Calculated properties

According to DFT-PBEsol, intermetallic PtNiAl₂ in Fm3̄m (remark: without LO-TO splitting) has a highest optical phonon frequency at Γ of 320 cm-1.
At the DFT-HSE06 level, A-type yttrium(III) oxide (+1.5% uniaxial strain along [1-100]) shows a calculated minimum direct energy gap of 5.929 eV. Experimentally, unstrained Y2O3 (Ia-3) has a band gap of 5.6 eV (approximate value).